{"compound": "p(2×2)-reconstructed Ge(100) slab (initially adsorbate-free, tilted dimers) with HCl added at an areal density of 0.8 nm⁻²", "system": "recoil ejection of GeCl from the surface, kick along the outward normal to the group GeCl as a whole, which has 3 Ge-Ge bonds to the surface and whose Ge lies 2.04 Å below the highest atom, 1.28 nm² cell at 0 K", "method": "r2SCAN+rVV10 on r2SCAN geometries", "remark": "the same calculation in r2SCAN missed its lab check on differences between elements' cohesive energies", "frozen-fragment dissociation energy for loss of neutral GeCl [eV]": 5.07}
{"compound": "bare wurtzite ZnO(10-10)", "system": "C atom (in C4H10AlO; bonded to H, O and 2 C) of the adsorbed product of the step AlMe2(OiPr) → AlMe(OiPr)* + Me*, coverage 0.75 per nm²", "method": "PBEsol ΔSCF on r2SCAN+rVV10 geometries", "remark": "not checked against measurements; the product may have lower forms", "shift in carbon 1s binding energy from that of carbon bonded to H, O and 2 C in an isolated AlMe2(OiPr) molecule [eV]": -0.32}
{"compound": "SiO2(101) (α-cristobalite, 4.9 single silanols/nm²)", "system": "band of the Si-O stretch of OH bonded to Si (mixed with the motion of the slab's own bonds; the highest in wavenumber of 3 such; one mode per cell) at the reacting site after the step O-H* + Si(nPr)(OMe)3 → O-Si(OMe)3* + C3H8, 1.6 nm² cell", "method": "r2SCAN+rVV10", "remark": "the product may have lower forms", "mean length of the bonds involved in the stretch [angstrom]": 1.608, "Cartesian force constant of the bonded pair projected onto the bond axis [eV/Å²]": 29.5, "proportion of the band due to the named motion [%]": 65}
{"compound": "the aqueous cleavage of the Ge-H bond of GeH2(GeH3)-H (a cluster model of germanium) by acid hydrolysis with H3O⁺", "system": "3 further explicit waters, etchant at 1 mol/L, direct path with no adduct", "method": "LC-ωPBE-D3(BJ)/SMD//B3LYP-D4", "remark": "this method missed its lab check", "G_rel of the reactant complex (RC) at 25 °C, with the infinitely separated reactants set to zero [kJ mol⁻¹]": 28.5, "Gibbs energy of the activated complex minus that of the isolated reactants at 25 °C (Ge–O formation and Ge–H rupture with 2-fold hydrogen transfer) [kJ mol⁻¹]": 149.3, "Gibbs free energy of the product complex relative to the separated reactants at 25 °C [kJ mol⁻¹]": 33.5}
{"compound": "CHC(CF3)O(ads) → CC(CF3)O(ads) + H(ads) on the Ir(100) surface", "method": "optB88-vdW//rev-vdW-DF2", "remark": "not checked against measurements", "Δ_rE for separately adsorbed species [eV]": 0.31}
{"compound": "bare NiSi(010), in the setting Pnma, whose b is the shortest axis", "system": "Cl atom (bonded to P) of intact adsorbed PCl3, coverage 0.89 per nm²", "method": "PBEsol ΔSCF on r2SCAN+rVV10 geometries", "remark": "not checked against measurements; the thin slab distorts; the surface is metastable, as it has a lower form; at best metastable, as a reacted form is lower", "Cl 2p3/2 binding energy shift relative to Cl bonded to P in gas-phase PCl3 (work function of the adsorbate-free surface added) [eV]": -2.97}
{"compound": "SiH2Cl2* → SiH2Cl* + Cl* on Si-precovered Co/Si-terminated CoSi(100) (13.7 Si/nm²)", "system": "1.17 nm² cell", "method": "r2SCAN+rVV10//rev-vdW-DF2", "remark": "the same calculation in rev-vdW-DF2 missed its lab check on clean surfaces' barriers; the slab's lower magnetic state isn't used", "activation barrier relative to the adsorbed reactant [eV]": 0.73, "reverse activation energy relative to the separately adsorbed products [eV]": 1.78, "transition-state energy relative to the gas-phase reactant [eV]": 0.32}
{"compound": "uncovered GaP (110) crystal face", "system": "etch step *GaBr2 + Br2(g) → *GaBr2-Br + Br (on 1 P), where Br is shared with Ga (Br2 splitting its Br-Br bond; once the site has reacted with 2 Br2), 1.25 nm² cell", "method": "rev-vdW-DF2//r2SCAN+rVV10", "remark": "not checked against measurements", "E_ads of the reactant (negative if bound) [eV]": -0.92, "ΔE_rxn from isolated reactants to product [eV]": -2.65}
{"compound": "initially clean Si(111)-(2×2) adatom–rest-atom surface after adsorption of 1.3 Br atoms per nm²", "system": "1.53 nm² cell", "method": "r2SCAN+rVV10", "pre-modification mean Bader charge of surface Si that becomes bonded to 1 added Br [e]": 0.35, "mean Bader charge of surface Si bonded to 1 added Br, after modification [e]": 0.52, "initial mean bond distance to back-bonded Si neighbours, intact bonds, for surface Si that takes up 1 added Br [angstrom]": 2.354, "average length of the unbroken Si–Si back bonds after surface modification, for surface Si atoms with 1 added Br attached [angstrom]": 2.333}
{"compound": "aqueous Si–Ge hydrolysis (cluster: Si(GeH3)3-GeH3, model for: SiGe, reagent: H2O, assisting species: NH3)", "system": "3 further explicit waters, etchant at 1 mol/L, associative path", "method": "LC-ωPBE-D3(BJ)/SMD//B3LYP-D4", "remark": "this method missed its lab check", "Gibbs free energy of the product complex relative to the separated reactants at 25 °C [kJ mol⁻¹]": -9.6}
{"compound": "indium gallium oxide (amorphous, 2 In per 1 Ga)", "system": "Ga atom (neighbours O at 1.81, 1.89 and 1.90 Å; H at 1.61 Å; nearest metal In at 3.02 Å; 1.61 Å from the defect) at an O vacancy holding one H (charge 0; as H on metal; the missing O was bonded to 2 In and 2 Ga; nearest metals In at 1.8 Å, Ga at 2.1 Å, In at 2.5 Å, Ga at 2.9 Å and In at 3.0 Å)", "method": "HSE06 on r2SCAN geometries", "remark": "not checked against measurements; a learned potential made the glass; it may ionize in a larger cell; this method's Ga and In couplings were 30 to 70% too small in two measured radicals; the isotropic part lacks core polarization; this form is never the stable one in HSE06", "isotropic ⁶⁹Ga hyperfine interaction A_iso [MHz]": 331, "smallest-magnitude ⁶⁹Ga A-tensor principal value [MHz]": 311, "intermediate-magnitude principal value of the ⁶⁹Ga hyperfine tensor [MHz]": 312, "largest-magnitude ⁶⁹Ga A-tensor principal component [MHz]": 370}
{"compound": "ZnInGaO4 (indium gallium zinc oxide)", "space_group": "R3m", "system": "Rh_In, ordered model, neutral, 1e20 defects/cm³, averaged over directions", "method": "HSE06 (partly with r2SCAN force constants) + T-matrix and Boltzmann transport", "remark": "the same calculation in r2SCAN missed its lab check; the real, disordered material conducts heat much less well", "200 K lattice thermal conductivity [W m-1 K-1]": 40.1, "400 K lattice thermal conductivity [W m-1 K-1]": 16.6, "600 K lattice thermal conductivity [W m-1 K-1]": 10.4}
{"compound": "step Si(CH3)3(OSi(OH)3) + HF → Si(OH)(CH3)3 + SiF(OH)3 in aqueous medium", "system": "undissociated molecules at 1 mol/L in pure water, no explicit solvent", "method": "LC-ωPBE-D3(BJ)/SMD//B3LYP-D4", "remark": "checked against only a few measurements; the continuum hydrates HF too weakly", "reaction free energy at 25 °C [kJ mol⁻¹]": -24.6}
{"compound": "SiC (silicon carbide)", "space_group": "P63mc", "system": "Si on C's site at the threading edge (a-type) dislocation, 4H polytype, Burgers vector 1/3⟨11-20⟩, line along [0001], glide plane (1-100), lowest core structure found, one defect per 10.1 Å of line", "method": "dielectric-dependent r2SCAN hybrid on r2SCAN geometries", "remark": "the same calculation in r2SCAN missed its lab check in Si; the clean core has a lower form, which was corrected for; may not be converged with the cell's size; a better reconstructed core would probably bind less", "dislocation binding energy of the defect with charge 0, positive if attractive [eV]": 5.60}
{"compound": "lone magnesium adatom on monolayer MoTe2", "system": "unreacted with the surface", "method": "rev-vdW-DF2", "remark": "the same calculation in r2SCAN+rVV10 missed its lab check", "binding energy relative to the free atom (positive = bound) [eV]": 0.29}
{"compound": "HI on Mo(110) with 4.5 preadsorbed N(CH3)2 per nm²", "system": "1.12 nm² cell", "method": "rev-vdW-DF2", "remark": "this method missed its lab check on clean surfaces; the layer rearranges into a higher form than its reference, and a lower one may exist; an adsorbed state may be short-lived", "change in E_ads with respect to the pristine surface (positive = less strongly bound) [eV]": 0.49}
{"compound": "bare W(100)", "system": "one impact of a neutral 25 eV He atom, incident along the normal, on a line that passes 1.46 Å from W at the top and 1.59 Å from W at the top, slab at 0 K", "method": "r2SCAN+rVV10 on r2SCAN geometries", "remark": "not checked against measurements; one trajectory, not a mean; too near zero to tell its sign", "post-impact energy of the relaxed slab and all species leaving it, kinetic energy excluded, with respect to the original slab and the isolated projectile [eV]": -0.11}
{"compound": "tetragonal (P42/nmc) ZrO2 with Sn on 6.25% of the cation sites", "system": "clamped to the polar phase's (001) plane at -2% biaxial strain, in its own lowest orientation, one quasi-random Zr30Sn2O64 cell", "method": "r2SCAN+rVV10", "remark": "this method missed its lab check", "average low-frequency dielectric constant at constant strain": 51.5, "static dielectric constant ε_33 along the film normal (fixed strain, 4-fold axis along the normal)": 18.1, "ε_min^S (static, smallest principal value)": 18.1, "intermediate principal low-frequency dielectric constant at constant strain, ionic plus electronic": 59.9, "highest principal component of the static clamped-strain permittivity": 76.3}
{"compound": "hydroxylated MgO(111), with 13.1 bridging OH per nm², after replacing 1.1 OH per nm² by F", "system": "0.92 nm² cell", "method": "HSE06//r2SCAN+rVV10", "valence-band maximum (VBM) of the upper half-slab on the absolute vacuum scale [eV]": -4.81, "LUMO energy of the top half of the slab with respect to the vacuum level [eV]": -0.64}
{"compound": "amorphous In-Ga-Zn oxide (In:Ga:Zn = 1:2:1)", "system": "Zn atom (bonded to 4 O; 3.84 Å from the defect) at interstitial H (charge -1; as a hydroxyl; nearest metals Ga at 2.4 Å, Zn at 2.6 Å, In at 3.0 Å, Ga at 3.1 Å and Ga at 3.5 Å)", "method": "DFT-r2SCAN", "remark": "such values missed their lab check; a learned potential made the glass; it may ionize in a larger cell; metals trap two of the electrons, and in HSE06 such forms are almost never as stable as charge +1", "⁶⁷Zn quadrupolar coupling constant C_Q [MHz]": -10.6, "η (EFG)": 0.74}
{"compound": "elementary step WOCl4(ads) + H(ads) → WOCl3(ads) + HCl(ads) on tetragonal WSi2(112) (Si termination) precovered with 7.2 H nm⁻²", "system": "1.24 nm² cell", "method": "optB88-vdW//rev-vdW-DF2", "remark": "the same calculation in rev-vdW-DF2 missed its lab check on clean surfaces' barriers; the barrier may be too high, as the path starts above the reactants' lowest state; the layer rearranges into a higher form than its reference, and a lower one may exist; the clean surface's value is doubtful; the barrier may be too low, as DFT didn't follow the whole path; the clean surface was searched harder than the layer; DFT didn't follow the whole path; further bonds break past the saddle", "change in transition-state energy from the clean surface, with both energies relative to the gas [eV]": 1.17}
{"compound": "single arsenic vacancy near the interface of fully strained Al0.25Ga0.75As on (001)-oriented GaAs", "system": "7.8 Å into the Al0.25Ga0.75As from interface 2, at a site bonded to 1 Al + 3 Ga", "method": "DFT-HSE06", "remark": "one site in one model; shallow levels aren't counted", "stable charge state at the VBM of GaAs [e]": 1, "stable charge state for the Fermi level at the GaAs conduction band minimum [e]": -3}
{"compound": "gas-phase dissociative electron attachment e⁻ + Sc(NH2)(OEt)2 → Sc(OEt)2⁻ + NH2", "method": "ωB97M-V//ωB97X-D3(BJ)", "remark": "not checked against measurements", "E_th (thermochemical, 0 K) [eV]": 3.59}
{"compound": "Ge–Ge bond rupture on HF2⁻ attack in aqueous medium (germanium represented by the cluster Ge(GeH3)(OH)2–GeH3)", "system": "4 further explicit waters, etchant at 1 mol/L, associative path", "method": "PBE0-D3(BJ)/SMD//B3LYP-D4", "remark": "this method missed its lab check; ωB97M-V's barriers for Ge and SiGe are far above those from measured etch rates", "activation free energy at 25 °C (largest rise from the reactants or any earlier minimum) [kJ mol⁻¹]": 113.0, "log10(k_Eyring/s⁻¹) per bond at 25 °C with 1 mol/L etchant": -7.0}
{"compound": "Si2N2O (disilicon dinitride oxide)", "space_group": "Cmc21", "system": "C_N-P_Si pair, charge +1, spin 1/2, about C1 symmetry, nucleus: Si with 1 O at 1.69 Å and 3 N at 1.71 Å, 4.29 Å from the atom with the most spin", "method": "PBEsol on HSE06 geometries", "remark": "the isotropic part lacks core polarization", "²⁹Si Fermi contact term [MHz]": -4.66, "anisotropic ²⁹Si hyperfine constant b (A∥ = a + 2b) [MHz]": -0.73}
{"compound": "V on Ta's site in amorphous Ta50Si20N30", "system": "mean over sites", "method": "DFT-r2SCAN", "remark": "not checked against measurements; a learned potential made the glass; sites were chosen for an easy hop of the host's atom", "attractive interaction energy with a neighbouring Ta vacancy (negative if repulsive) [eV]": -0.13, "activation barrier for a jump into an adjacent vacant Ta site [eV]": 1.25, "activation energy offset from tantalum self-diffusion by vacancy hopping (migration energy difference minus vacancy binding energy) [eV]": -0.60}
{"compound": "(V_O + 2H) defect near the interface of HfSiO4 with the Si(001) substrate", "system": "0.4 Å into the amorphous HfSiO4 from interface 1, the upper (001) face of Si against HfSiO4", "method": "DFT-HSE06", "remark": "one site in one model; its depth differs with its charge", "total spin magnetic moment (q = +2) [μ_B]": 0.00}
{"compound": "diffusion of the interstitial O along the Σ11 (113)[1-10] symmetric tilt grain boundary in L12 Al3Sc", "method": "DFT-r2SCAN", "remark": "not checked against measurements", "ΔE_seg (reference: same defect in bulk Al3Sc, negative = segregation favored) [eV]": -1.14}
{"compound": "HfO2:Mg,W (3.12 and 3.12 cat%, respectively) in the monoclinic P21/c phase", "system": "stress-free, one quasi-random Hf30MgWO64 cell", "method": "DFT-PBEsol", "remark": "not checked against measurements", "energy difference from the polar Pca2_1 phase, E − E(Pca2_1) [meV per formula unit]": -58.5}
{"compound": "interstitial H near the HfO2/InP(001) interface, the InP being In-terminated", "system": "6.2 Å into the InP from interface 2, the lower cation-terminated (001) face of InP against HfO2, bonded to 1 P at charge +1, bonded to 1 In at charge -1", "method": "DFT-r2SCAN", "remark": "one site in one model; a metastable level in HSE06; its depth differs with its charge; the same calculation in HSE06 missed its lab check", "E_t − E_v (0/-1), InP [eV]": 0.68}
{"compound": "β-Si3N4(0001) with 6.0 NH2 and 6.0 NH per nm²", "system": "band of the bend of NH bonded to two Si (the 3rd highest in wavenumber of 3 such; one mode per cell) at the reacting site after the step N-H* + Si(nPr)Cl3 → N-Si(nPr)Cl2* + HCl, 1.5 nm² cell", "method": "DFT-PBEsol", "remark": "such values missed their lab check in r2SCAN+rVV10; the product may have lower forms", "harmonic frequency [cm⁻¹]": 967}
{"compound": "cubic gallium arsenide", "system": "Cr_Ga, charge 0, spin 3/2, about C3v symmetry, nucleus: As with 4 Ga at 2.45 to 2.46 Å, 6.18 Å from the atom with the most spin, mean of 6 alike", "method": "PBEsol on HSE06 geometries", "N↑ − N↓ in the atom's Voronoi cell [electrons]": -0.013}